Calculated properties

| compound | space group | case | theory | remark | total magnetic moment per atom [μB per atom] |
|---|---|---|---|---|---|
| CaMn2NAs | Cmcm | - | r²SCAN | not the ground state; doubtful: it relaxed to a cell whose proportions differ from the given one's by over 8% | 1.33 |
| CoSnCl5F | P1 | - | r²SCAN | - | 0.38 |
| tetragonal PtNi<sub>2</sub>Al | I-4m2 | - | LDA (VWN) | - | 0.00 |
| tetragonal La<sub>2</sub>Co<sub>2</sub>PbSi | P4mm | at the lattice parameters of La<sub>2</sub>Co<sub>2</sub>GeSi | r²SCAN | - | 0.16 |
| triclinic CuAgS<sub>4</sub>O<sub>10</sub> | P-1 | at the lattice parameters of CuAgSe<sub>4</sub>O<sub>10</sub> | HLE16 | - | 0.00 |
| cubic VInF<sub>3</sub> | Pm-3m | under biaxial strain of -3% in the (111) plane | PBE0 | - | 0.00 |
| cubic PtPdCo<sub>4</sub> | F-43m | - | r2SCAN+rVV10 | - | 1.42 |
| Ba3RhO6 | C2/m | - | HSE | not the ground state | 0.30 |
| hexagonal CeSH | P6<sub>3</sub>/mmc | - | MVS | - | 0.33 |
| tetragonal CoPdCu<sub>2</sub>N | P4/mmm | under biaxial strain of -3% in the (001) plane | r²SCAN | - | 0.37 |
| orthorhombic FeCl<sub>4</sub> | Cmmm | - | r2SCANh | - | 0.00 |
| MnO2 | Pnnm | at 4.5 GPa | BLYP+SOC | - | 1.00 |
| tetragonal BaMnGe | P4/nmm | under biaxial strain of -3% in the (100) plane | TM | - | 1.21 |
| orthorhombic Fe<sub>2</sub>BiSbO<sub>8</sub> | Immm | - | GGA-PBEsol | - | 0.00 |
| trigonal Tb<sub>2</sub>O<sub>2</sub>S | P-3m1 | - | r2SCAN+SOC | - | 2.39 |
| Ni2Ir | P-6m2 | - | r²SCAN | - | 0.78 |
| orthorhombic ordered FrMnBr<sub>0.5</sub>Cl<sub>2.5</sub> | Amm2 | [100] axis strained uniaxially by +2.4% | HSE | not the ground state | 1.00 |
| tetragonal Pt<sub>8</sub>NiAu | P4/m | - | MS-B86bl | doubtful | 0.19 |
| trigonal LiTiTe<sub>2</sub> | P-3m1 | - | HSE | - | 0.25 |
| TiWS2Te2 | P-6m2 | - | r2SCAN+rVV10 | - | 0.02 |
| cubic ScIrFeGa | F-43m | - | r2SCAN+SOC | - | 0.54 |
| tetragonal EuB<sub>2</sub> | I4/mmm | - | PBEsol+U | not the ground state | 2.23 |
| Fe3Pb | P63/mmc | - | MS-B86bl | - | 1.92 |
| tetragonal NbCo<sub>2</sub>Cu | P4/mmm | at the lattice parameters of NbRh<sub>2</sub>Cu | r²SCAN | - | 0.52 |